DFT results

## ditungsten nitride in P6$_3$/mmc
Eliashberg theory (on r2SCAN's linear response, with PBEsol's spin-orbit correction) results
coherence length without defects in r2SCAN, with any correction for spin-orbit coupling: 330 nm
product of λ and the phonons' mean square energy in r2SCAN, with any correction for spin-orbit coupling: 454 meV²
logarithmic mean energy of the phonons that couple in r2SCAN, with any correction for spin-orbit coupling: 22.3 meV